Simulation summary

[RPBE//rev-vdW-DF2] the reaction H2O* → OH* + H* on Al/Rh-terminated RhAl(110) precovered with 3.0 AlCl per nm², 1.01 nm² cell (remark: not checked against measurements; the search may have missed a lower arrangement of the layer): energy of reaction with all species adsorbed separately = -0.20 eV
[binary-encounter-Bethe (BEB) theory on G0W0 levels//ωB97X-D3(BJ)] gaseous GaCl2(OPh), name: dichloro(phenoxo)gallium (remark: not checked against measurements): electron energy at which the ionization cross section peaks = 75 eV